Relaxed structures from a DFT study of the etch step *ZrF5 + HCl(g) → *ZrF5-Cl + H (on 1 O) (HCl splitting its H-Cl bond) on fluorinated monoclinic ZrO2(-111), with 18.0 F per nm²

They can include metastable forms, forms that only their symmetry keeps from distorting, and reference structures, such as a clean host or a free molecule. Many lattices were held, and may come from another functional. Learned potentials proposed many of the starting structures, and made any amorphous part.

A slab (1 Cl, 48 F, 1 H, 48 O and 36 Zr atoms), relaxed in r2SCAN+rVV10 with the first 48 atoms held:
134
Lattice="11.9703 0 0 -4.9808 11.1149 0 0 0 27.5" pbc="T T F"
F 9.416 1.998 6.005
F 3.769 5.708 6.004
F -1.879 9.416 6
F 6.556 1.361 6.582
F 0.907 5.067 6.582
F 7.224 8.771 6.582
F 2.499 2.951 6.812
F 8.819 6.657 6.812
F 3.168 10.36 6.813
F -0.054 2.424 6.918
F 6.268 6.127 6.92
F 0.618 9.832 6.919
F 1.662 0.015 7.116
F 7.983 3.722 7.116
F 2.332 7.427 7.116
F 10.669 0.321 7.457
F 5.018 4.027 7.456
F -0.633 7.733 7.457
Zr 9.733 2.516 7.792
Zr 4.082 6.221 7.793
Zr -1.568 9.925 7.79
O 4.276 0.652 7.855
O -1.375 4.358 7.854
O 4.945 8.062 7.856
Zr 6.382 0.217 8.083
Zr 0.73 3.923 8.081
Zr 7.05 7.628 8.082
Zr 3.832 2.529 8.253
Zr -1.818 6.235 8.253
Zr 4.502 9.94 8.254
F 8.421 0.907 8.529
F 2.77 4.612 8.528
F -2.88 8.319 8.529
Zr 0.496 0.382 8.725
Zr 6.815 4.087 8.724
Zr 1.165 7.793 8.724
F 1.828 2.098 8.913
F 8.149 5.802 8.914
F 2.499 9.507 8.915
O 5.924 2.207 8.965
O 0.273 5.912 8.964
O 6.593 9.617 8.966
O -0.662 2.122 9.224
O 5.658 5.827 9.225
O 0.008 9.533 9.225
O 8.57 3.279 9.473
O 2.92 6.984 9.473
O -2.73 10.69 9.473
O 3.842 2.993 10.22
O -1.805 6.663 10.188
O 4.526 10.392 10.198
O 6.644 0.279 10.525
O 1.007 3.893 10.512
O 7.348 7.639 10.515
O 0.233 0.286 10.845
O 6.549 3.997 10.844
O 0.888 7.72 10.827
Zr -0.05 5.718 11.1
Zr 6.21 9.423 11.144
Zr 5.521 2.048 11.159
O 4.938 7.857 11.244
O 4.227 0.473 11.278
Zr -0.277 2.356 11.324
O -1.38 4.162 11.319
Zr 0.386 9.788 11.328
Zr 6.053 6.062 11.355
Zr 8.623 3.559 11.524
Zr -2.691 10.937 11.528
O 9.73 1.745 11.582
O 4.117 5.434 11.617
Zr 2.961 7.248 11.555
O -1.585 9.141 11.576
Zr 8.429 0.171 11.744
Zr -2.878 7.549 11.74
Zr 2.777 3.893 11.812
O 2.422 9.358 11.994
O 1.76 1.885 12.107
O 8.121 5.586 12.087
O 1.715 5.668 12.205
O 7.321 1.99 12.383
O -3.988 9.324 12.399
O -1.149 6.655 12.623
O 5.139 10.329 12.69
O 4.404 2.89 12.762
O -0.241 2.64 13.449
O 6.149 6.399 13.427
O 0.443 10.149 13.397
O 3.498 7.737 13.577
O -2.307 11.098 13.64
O 9.029 3.735 13.664
O 8.056 0.039 13.923
F 0.884 7.59 13.912
F 0.146 0.034 14.043
F 6.419 3.839 13.997
O -3.163 7.338 13.96
O 2.266 3.642 14.1
Zr 2.199 9.243 14.123
Zr 1.536 1.681 14.2
F 0.033 5.11 14.166
Zr 7.842 5.487 14.248
Zr -1.057 7.077 14.545
F 6.231 8.803 14.521
F 5.635 1.395 14.561
Zr 7.692 2.092 14.619
Zr -3.605 9.351 14.679
Zr 5.103 10.796 14.695
Zr 4.41 3.424 14.763
O 3.944 5.335 14.807
O 9.713 1.645 14.968
Zr -1.239 3.38 15.019
Zr 4.866 7.122 15.029
O -1.526 8.954 15.018
Zr -0.679 10.808 15.103
F 3.321 1.748 15.4
Zr 1.823 5.306 15.432
F -2.13 5.474 15.411
F 3.873 9.332 15.507
F 0.279 1.973 15.77
F 8.084 3.789 15.821
F 6.66 6 15.787
F 1.075 9.68 15.768
F 2.635 7.099 15.906
F -3.04 10.918 15.894
F 0.222 6.673 16.111
F 5.508 3.254 16.328
F 0.197 4.254 16.343
F 8.074 8.386 16.289
F 6.101 10.623 16.331
F 7.562 1.226 16.355
F 2.721 4.136 16.68
F 4.475 0.073 16.948
F 5.021 7.501 16.883
H 8.932 2.217 17.527
Cl 10.06 2.82 17.76

A slab (1 Cl, 48 F, 1 H, 48 O and 36 Zr atoms), relaxed in r2SCAN+rVV10 with the first 48 atoms held:
134
Lattice="11.9703 0 0 -4.9808 11.1149 0 0 0 27.5" pbc="T T F"
F 9.416 1.998 6.005
F 3.769 5.708 6.004
F -1.879 9.416 6
F 6.556 1.361 6.582
F 0.907 5.067 6.582
F 7.224 8.771 6.582
F 2.499 2.951 6.812
F 8.819 6.657 6.812
F 3.168 10.36 6.813
F -0.054 2.424 6.918
F 6.268 6.127 6.92
F 0.618 9.832 6.919
F 1.662 0.015 7.116
F 7.983 3.722 7.116
F 2.332 7.427 7.116
F 10.669 0.321 7.457
F 5.018 4.027 7.456
F -0.633 7.733 7.457
Zr 9.733 2.516 7.792
Zr 4.082 6.221 7.793
Zr -1.568 9.925 7.79
O 4.276 0.652 7.855
O -1.375 4.358 7.854
O 4.945 8.062 7.856
Zr 6.382 0.217 8.083
Zr 0.73 3.923 8.081
Zr 7.05 7.628 8.082
Zr 3.832 2.529 8.253
Zr -1.818 6.235 8.253
Zr 4.502 9.94 8.254
F 8.421 0.907 8.529
F 2.77 4.612 8.528
F -2.88 8.319 8.529
Zr 0.496 0.382 8.725
Zr 6.815 4.087 8.724
Zr 1.165 7.793 8.724
F 1.828 2.098 8.913
F 8.149 5.802 8.914
F 2.499 9.507 8.915
O 5.924 2.207 8.965
O 0.273 5.912 8.964
O 6.593 9.617 8.966
O -0.662 2.122 9.224
O 5.658 5.827 9.225
O 0.008 9.533 9.225
O 8.57 3.279 9.473
O 2.92 6.984 9.473
O -2.73 10.69 9.473
O 3.837 2.977 10.211
O -1.809 6.631 10.199
O 4.521 10.383 10.195
O 6.63 0.278 10.511
O 1.001 3.908 10.525
O 7.346 7.627 10.516
O 0.22 0.271 10.841
O 6.548 4 10.845
O 0.898 7.712 10.827
Zr -0.055 5.722 11.113
Zr 6.21 9.417 11.133
Zr 5.521 2.043 11.151
O 4.931 7.86 11.242
O 4.226 0.466 11.316
Zr -0.289 2.35 11.345
Zr 0.368 9.783 11.314
O -1.372 4.162 11.388
Zr 6.053 6.057 11.356
Zr 2.968 7.254 11.549
O -1.615 9.138 11.518
Zr -2.705 10.927 11.525
O 9.718 1.737 11.551
Zr 8.615 3.541 11.553
O 4.104 5.443 11.561
Zr 8.416 0.187 11.73
Zr -2.879 7.545 11.746
Zr 2.769 3.894 11.791
O 2.409 9.381 11.984
O 1.729 1.87 12.088
O 8.149 5.558 12.109
O 1.717 5.678 12.28
O 7.298 1.988 12.375
O -3.998 9.309 12.404
O -1.089 6.755 12.619
O 4.373 2.896 12.736
O 5.144 10.344 12.675
O 6.2 6.473 13.398
O 0.368 9.988 13.395
O -0.339 2.479 13.498
O 3.491 7.795 13.579
O -2.342 11.066 13.641
O 9.018 3.646 13.721
O 8.082 0.086 13.902
F 6.379 3.884 13.878
O -3.152 7.322 13.95
O 2.229 3.608 13.968
F 1.006 7.449 14.041
F -0.091 5.052 14.078
Zr 2.177 9.287 14.098
F -4.834 11.08 14.095
Zr 1.494 1.66 14.187
F 5.559 1.258 14.342
Zr 7.844 5.458 14.251
O 3.956 5.364 14.464
F 6.181 8.82 14.505
Zr -1.05 7.082 14.558
Zr 7.495 2.122 14.729
Zr 4.363 3.454 14.699
Zr -3.612 9.315 14.677
Zr 5.083 10.75 14.669
Zr 4.874 7.12 14.998
Zr -1.193 3.44 15.133
Zr 1.873 5.387 15.114
O -1.548 8.923 15.07
Zr -0.726 10.792 15.122
O 9.613 1.617 15.321
F 3.303 1.745 15.35
F -2.154 5.495 15.409
F 3.825 9.36 15.514
F 6.518 5.861 15.737
F 0.276 1.903 15.786
F 7.978 3.833 15.814
F 1.042 9.656 15.757
F -2.988 10.847 15.923
F 5.728 2.961 16.048
F 2.795 6.959 15.978
F 0.585 4.2 16.139
F 0.22 6.578 16.084
F 7.39 1.009 16.281
H 9.634 1.625 16.32
F 3.037 4.158 16.33
F 7.99 8.314 16.251
F 6.028 10.632 16.34
F 5.144 7.608 16.81
F 4.5 0.14 16.934
Cl 10.271 3.228 17.519

A slab (1 Cl, 48 F, 1 H, 48 O and 36 Zr atoms), relaxed in r2SCAN+rVV10 with the first 48 atoms held:
134
Lattice="11.9703 0 0 -4.9808 11.1149 0 0 0 27.5" pbc="T T F"
F 9.416 1.998 6.005
F 3.769 5.708 6.004
F -1.879 9.416 6
F 6.556 1.361 6.582
F 0.907 5.067 6.582
F 7.224 8.771 6.582
F 2.499 2.951 6.812
F 8.819 6.657 6.812
F 3.168 10.36 6.813
F -0.054 2.424 6.918
F 6.268 6.127 6.92
F 0.618 9.832 6.919
F 1.662 0.015 7.116
F 7.983 3.722 7.116
F 2.332 7.427 7.116
F 10.669 0.321 7.457
F 5.018 4.027 7.456
F -0.633 7.733 7.457
Zr 9.733 2.516 7.792
Zr 4.082 6.221 7.793
Zr -1.568 9.925 7.79
O 4.276 0.652 7.855
O -1.375 4.358 7.854
O 4.945 8.062 7.856
Zr 6.382 0.217 8.083
Zr 0.73 3.923 8.081
Zr 7.05 7.628 8.082
Zr 3.832 2.529 8.253
Zr -1.818 6.235 8.253
Zr 4.502 9.94 8.254
F 8.421 0.907 8.529
F 2.77 4.612 8.528
F -2.88 8.319 8.529
Zr 0.496 0.382 8.725
Zr 6.815 4.087 8.724
Zr 1.165 7.793 8.724
F 1.828 2.098 8.913
F 8.149 5.802 8.914
F 2.499 9.507 8.915
O 5.924 2.207 8.965
O 0.273 5.912 8.964
O 6.593 9.617 8.966
O -0.662 2.122 9.224
O 5.658 5.827 9.225
O 0.008 9.533 9.225
O 8.57 3.279 9.473
O 2.92 6.984 9.473
O -2.73 10.69 9.473
O 3.851 2.961 10.198
O -1.797 6.673 10.196
O 4.523 10.374 10.212
O 6.664 0.245 10.53
O 1.002 3.944 10.509
O 7.323 7.657 10.518
O 0.222 0.289 10.844
O 6.546 3.989 10.841
O 0.895 7.701 10.84
Zr 5.552 2.021 11.129
Zr -0.092 5.725 11.123
Zr 6.224 9.435 11.146
O 4.251 0.462 11.309
Zr -0.286 2.362 11.339
O -1.404 4.167 11.303
Zr 6.037 6.069 11.335
O 4.922 7.872 11.321
Zr 0.391 9.775 11.342
Zr 8.609 3.543 11.537
Zr 2.954 7.24 11.545
Zr -2.693 10.953 11.547
O 9.719 1.736 11.569
O 4.07 5.44 11.556
O -1.574 9.15 11.569
Zr 2.768 3.883 11.747
Zr -2.875 7.59 11.745
Zr 8.432 0.168 11.776
O 1.777 1.909 12.033
O 8.097 5.614 12.028
O 2.456 9.312 12.04
O 7.324 1.955 12.391
O 1.664 5.66 12.362
O -3.973 9.371 12.372
O 4.474 2.94 12.677
O -1.173 6.631 12.678
O 5.142 10.337 12.732
O -0.248 2.65 13.403
O 6.058 6.316 13.403
O 0.431 10.049 13.406
O 2.661 0.088 13.666
O 8.967 3.786 13.659
O 3.316 7.459 13.658
F 0.174 0.122 13.948
O 2.398 3.702 13.899
O -3.243 7.392 13.889
O 3.066 11.094 13.937
F 6.494 3.808 13.963
F 0.84 7.511 13.967
Zr 1.508 1.828 14.143
Zr 7.824 5.532 14.139
Zr 2.182 9.218 14.146
F 5.538 1.306 14.354
F -0.102 4.989 14.362
F 6.249 8.662 14.354
Zr 4.482 3.37 14.633
Zr -1.159 7.06 14.627
Zr 7.609 1.997 14.715
Zr 5.193 10.77 14.698
Zr 1.947 5.688 14.797
Zr -3.671 9.381 14.789
O 9.699 1.549 14.936
O 4.045 5.251 15.027
O -1.559 8.95 14.973
Zr -1.414 3.391 15.103
Zr 4.91 7.088 15.101
Zr -0.729 10.805 15.113
F 3.282 1.883 15.436
F -2.357 5.563 15.427
F 3.994 9.225 15.382
F 0.319 2.146 15.756
F 6.666 5.887 15.757
F 1.03 9.596 15.767
F 8.412 3.421 15.975
F 2.742 7.17 15.983
F 6.692 10.283 16.017
F -2.817 10.832 15.998
F 5.8 3.004 16.078
F 0.188 6.649 16.069
F 7.318 0.901 16.27
F 1.771 4.518 16.285
F 8.204 8.181 16.27
F 4.605 0.227 16.89
F -1.08 3.888 16.893
F 5.256 7.621 16.882
H 8.451 0.461 17.639
Cl 4.668 11.104 17.752
